## Ba₄SeO₃ (space group Pm-3m, #221)
DFT (PBE) results
remark: doubtful: the cell and its end members may not have kept one structure
excess enthalpy over a mechanical mixture of Fm-3m BaO and Fm-3m BaSe: 278.5 meV atom⁻¹

## Ti₂AlN MAX phase, +0.5% (0001) biaxial strain
CHGNet 0.3.0 (machine-learned potential) results
strain energy: 0.393 meV atom⁻¹
mean biaxial stress (tension positive): 0.819 GPa

## NbVC₂ (space group P3m1, #156), keeping the NbSiC₂ lattice
r2SCAN meta-GGA results
basal-plane ρλ: 11.93 10⁻¹⁶ Ω m²
out-of-plane (c-axis) ρλ product: 5.064 10⁻¹⁶ Ω m²

## CuAu-type InGaP₂
GFN1-xTB (tight binding) results
mean atomic volume: 24.1 A^3/atom